Simulation summary

Cd₂CN₂Cl₂ [C2/m, #12] | r2SCAN | incompressibility: 61 GPa
Cu₂LiGe [Fm-3m, #225] | r2SCAN | incompressibility: 103 GPa
PdBaH₃ [Pm-3m, #221] | r2SCAN | incompressibility: 77 GPa
Ta₂ZnS₄ [Pnnm, #58] | r2SCAN | incompressibility: 103 GPa
CrAlLa₂O₆ [Fm-3m, #225] | r2SCAN | incompressibility: 208 GPa
BaBeO2 [I4/mcm] | r²SCAN+rVV10 | incompressibility: 73 GPa
ScGa2 [Imma] | PBE | incompressibility: 80 GPa
Cd₄RbAs₃ [P4/mmm, #123] | r²SCAN+rVV10 | incompressibility: 33 GPa
CdBaO₂ [P3₁21, #152] | r²SCAN+rVV10 | incompressibility: 76 GPa
OsRuTe₄ [P2₁/c, #14] | r2SCAN | incompressibility: 129 GPa
HgNa₂S₂ [C2/m, #12] | r2SCAN | incompressibility: 17 GPa
Ti6PdSb2 [P-62m] | r2SCAN | incompressibility: 130 GPa
NaOH [P6₃/mcm, #193] | r2SCAN | incompressibility: 43 GPa
LuCdAl [P-6m2] | r2SCAN | incompressibility: 73 GPa
Be₂Sc [Fd-3m, #227] | PBE | incompressibility: 91 GPa
NbTlO₄ [C2/c, #15] | r²SCAN+rVV10 | incompressibility: 136 GPa
W₃Ta₂C₄ [P6₃/mmc, #194] | r2SCAN | incompressibility: 342 GPa
Bi₂PtK₂ [Cmcm, #63] | r²SCAN+rVV10 | incompressibility: 19 GPa
MnB₂O₄ [C2/c, #15] | r²SCAN+U | incompressibility: 155 GPa
Al₃Au₂PtMg₃ [P-62m, #189] | r2SCAN | incompressibility: 91 GPa
Cr₂NaO₄ [P2₁/m, #11] | r²SCAN+rVV10 | incompressibility: 97 GPa
L12 Zn₃Nb | r2SCAN | incompressibility: 137 GPa
HoNaF₄ [P4/mmm, #123] | r²SCAN+rVV10 | incompressibility: 83 GPa
Y2Ni2Pb [P4/mbm] | r2SCAN | incompressibility: 85 GPa